compound  space group  system  method  remark  result  experimental value
Ba<sub>2</sub>Sr<sub>4</sub>Se<sub>3</sub>Te<sub>3</sub>  C2/m  -  PBEsol  -  average electronic part of the relative permittivity 5.924; zero-frequency electronic refractive index (directional average) 2.434  -
Zn<sub>4</sub>HfSn<sub>3</sub>O<sub>12</sub>  P-1  -  r2SCAN  -  average electronic part of the relative permittivity 4.464; zero-frequency electronic refractive index (directional average) 2.113  -
Cs<sub>2</sub>Na<sub>2</sub>OI<sub>2</sub>  I4/mmm  -  HLE16  -  average electronic part of the relative permittivity 2.576; zero-frequency electronic refractive index (directional average) 1.605; optical anisotropy Δn (n<sub>e</sub> − n<sub>o</sub>) 0.037  -
CsPbO<sub>6</sub>I  P312  at p = 20 GPa  PBEsol  doubtful  average electronic part of the relative permittivity 4.535; zero-frequency electronic refractive index (directional average) 2.130  -
ordered SrBr<sub>1.75</sub>Cl<sub>0.25</sub>  Pm  -  PBEsol  -  average electronic part of the relative permittivity 3.202; zero-frequency electronic refractive index (directional average) 1.789  -
BaCaLaNbO<sub>6</sub>  I-4  -  r2SCAN+D3(BJ)-ATM  -  average electronic part of the relative permittivity 4.465; zero-frequency electronic refractive index (directional average) 2.113; optical anisotropy Δn (n<sub>e</sub> − n<sub>o</sub>) 0.033  -
BeHF  I2<sub>1</sub>2<sub>1</sub>2<sub>1</sub>  -  PBEsol  -  average electronic part of the relative permittivity 2.162; zero-frequency electronic refractive index (directional average) 1.470  -
ordered Mg<sub>0.25</sub>Cd<sub>0.5</sub>Zn<sub>0.25</sub>Te  Pmm2  -  PBEsol  doubtful  average electronic part of the relative permittivity 7.929; lattice thermal conductivity (κ<sub>xx</sub> + κ<sub>yy</sub> + κ<sub>zz</sub>)/3 at 300 K 4.815 W m-1 K-1; average lattice thermal conductivity of the isotopically pure crystal at 300 K 4.899 W m-1 K-1; zero-frequency electronic refractive index (directional average) 2.816  -
Cs2SI2Cl2Br2  Fmmm  -  PBEsol  doubtful  average electronic part of the relative permittivity 10.36; zero-frequency electronic refractive index (directional average) 3.218  -
InSbO<sub>4</sub>  C2/m  -  PBEsol  doubtful  average electronic part of the relative permittivity 4.331; zero-frequency electronic refractive index (directional average) 2.081  -
La<sub>4</sub>Se<sub>3</sub>O<sub>4</sub>  Amm2  -2.4% (010) biaxial strain  PBEsol  doubtful: the k-mesh, or the interpolation on it, may be too coarse  average electronic part of the relative permittivity 12.34  -
HfTeH<sub>2</sub>  R3m  -  PBEsol  doubtful  average electronic part of the relative permittivity 23.36; zero-frequency electronic refractive index (directional average) 4.834  -
Ba2In2O5  Ima2  +2% biaxial strain in the (001) plane  r2SCAN+D3(BJ)-ATM  doubtful  average electronic part of the relative permittivity 4.188; zero-frequency electronic refractive index (directional average) 2.046  -
ordered Sr<sub>0.5</sub>Ca<sub>0.5</sub>GeTe<sub>0.5</sub>S<sub>1.5</sub>  Pm  -  PBEsol  doubtful  average electronic part of the relative permittivity 9.309; zero-frequency electronic refractive index (directional average) 3.051  -
CsAuBr₆  R-3, #148  -  LDA  doubtful  average electronic part of the relative permittivity 8.337; zero-frequency electronic refractive index (directional average) 2.887  -
KAuC<sub>2</sub>  P4<sub>2</sub>/mmc  -  PBEsol  -  average electronic part of the relative permittivity 4.301; zero-frequency electronic refractive index (directional average) 2.074; optical anisotropy Δn (n<sub>e</sub> − n<sub>o</sub>) -0.402  -
Ba2Mg2SeS3  Pmm2  -  r2SCAN+D3(BJ)  -  average electronic part of the relative permittivity 4.751; zero-frequency electronic refractive index (directional average) 2.180  -
KAlS2  C2/c  -  AK13  -  average electronic part of the relative permittivity 2.857; zero-frequency electronic refractive index (directional average) 1.690  -
Rb2K2BeAs2  R-3m  -  PBEsol  doubtful  average electronic part of the relative permittivity 4.745; zero-frequency electronic refractive index (directional average) 2.178  -
AgAlSiTe3Se  P1  -  r2SCAN  -  average electronic part of the relative permittivity 7.871; zero-frequency electronic refractive index (directional average) 2.806  -
BaPb<sub>3</sub>O<sub>4</sub>  I4mm  +1.5% strain applied along the [100] axis  LDA  -  average electronic part of the relative permittivity 5.987; zero-frequency electronic refractive index (directional average) 2.447  -
Cs<sub>3</sub>AgAuCl<sub>2</sub>Br<sub>3</sub>  I4mm  -  r2SCAN  -  average electronic part of the relative permittivity 3.068; zero-frequency electronic refractive index (directional average) 1.752  -
Ruddlesden-Popper Ba<sub>2</sub>ZrO<sub>4</sub>  -  -1.5% (001) biaxial strain  EV93  -  average electronic part of the relative permittivity 4.364; zero-frequency electronic refractive index (directional average) 2.089; optical anisotropy Δn (n<sub>e</sub> − n<sub>o</sub>) 0.020  -
hexagonal ZnTe  P6<sub>3</sub>mc  +2.4% biaxial (10-10) strain at constant perpendicular cell length  PBEsol  doubtful  average electronic part of the relative permittivity 8.934; zero-frequency electronic refractive index (directional average) 2.989  unstrained ZnTe (F-43m): refractive index = 2.76 (at 1240 nm, 298 K); unstrained ZnTe (sphalerite, F-43m): electronic permittivity = 7.28